Computed values

- N vacancy near the interface of Si3N4 on the polar faces of Al0.25Ga0.75N, 5.9 Å into the Al0.25Ga0.75N from interface 2, the N face, (000-1), of Al0.25Ga0.75N against Si3N4, total charge +2, reaction: H in the N vacancy → the vacancy + H on a nearby anion: HISS (remark: one path at one site in one model; not checked against measurements) forward barrier 2.52 eV, reverse barrier 2.14 eV, reaction energy (final less initial state) 0.38 eV